Computed values

At the HSE06 level, interstitial Ti in monoclinic HfO2 in P21/c (charge -1, spin 1/2, about C1 symmetry, nucleus: Hf with 7 O at 2.10 to 2.30 Å and 1 Ti at 2.51 Å, 2.51 Å from the atom with the most spin) (remark: hardly checked against measurements for such a metal; the orbital term is left out, and may be large; the isotropic part lacks core polarization) shows a ¹⁷⁷Hf A-tensor eigenvalue of smallest magnitude of 0.42 MHz, an intermediate-magnitude principal value of the ¹⁷⁷Hf hyperfine tensor of -7.55 MHz and a ¹⁷⁷Hf HFC principal value Aii (greatest in magnitude) of -10.8 MHz. At the r2SCAN+rVV10 level, anatase-phase TiO2 with 1 Ti replaced by W and 2 O replaced by N in a cell of 8 formula units (configuration: lowest energy found, stress: zero, space group: Cm, axes: ideal anatase with a ≤ b) (remark: not checked against measurements) shows an a-axis length of 3.759 Å, a lattice parameter b of 3.859 Å, a lattice parameter c of 9.505 Å, a Vf.u. of 34.46 Å3 and a largest absolute difference between a cell angle and 90° of 0.8 deg. At the r2SCAN level, a Ga atom (bonded to 4 O; 3.31 Å from the defect) at an O vacancy (charge +2; the missing O was bonded to 2 Ga and 1 Zn; nearest metals Zn at 2.0 Å, Ga at 2.2 Å, Ga at 2.3 Å, Ga at 2.5 Å and Ga at 3.3 Å) in amorphous In-Ga-Zn-O (In:Ga:Zn = 2:1:1) (remark: such values missed their lab check; a learned potential made the glass) shows a ⁷¹Ga quadrupolar coupling constant C_Q of 11.5 MHz and an electric-field-gradient (EFG) asymmetry η of 0.59. According to ωB97M-V//PBE0-D3(BJ), the gas-phase reaction [CdEt2]2 → 2 CdEt2 (remark: not checked against measurements; the dimer is a loose pair) has an enthalpy change of dissociation at 298 K of 30.9 kJ/mol, a reaction free energy at 298 K and 1 bar of -25 kJ/mol, a reaction free energy at 500 K and 1 bar of -66 kJ/mol and a reaction free energy at 700 K and 1 bar of -107 kJ/mol. According to PBEsol, wurtzite Al0.67Sc0.33N with substitutional Mg on 12.5% of cations, charge-compensated by N vacancies on 4.17% of the N sublattice (relaxed lattice parameters and positions (zero stress), one Al26Sc16Mg6N46 SQS, no configurational averaging) has a static dielectric constant perpendicular to c at fixed strain of 10.47 and a low-frequency dielectric constant for E ∥ c, clamped cell of 16.30. According to LAK on r2SCAN geometries, an O atom (bonded to 2 In, 1 Ga and 1 Zn at 1.89 to 2.24 Å) in amorphous InGaZnO4 quenched at 3 K/ps (quenched sample no. 8, free of defects) (remark: such values missed their lab check; a learned potential made the glass) has a ¹⁷O quadrupolar coupling constant C_Q of -1.81 MHz. According to RPBE on rescaled rev-vdW-DF2 geometries, a single molybdenum solute atom on a substitutional site 4.7 Å below the (111) surface of aluminum (remark: the same calculation in rev-vdW-DF2 missed its lab check on pure metals) has a ΔE_sub (Mo from Mo(s), Al to Al(s)) of -0.88 eV. According to B2GP-PLYP-D3(BJ)//ωB97X-D3(BJ), gas-phase SnH3Cl fragmenting into SnH3 and atomic chlorine (remark: not checked against measurements) has a BDE(0 K) of 3.92 eV.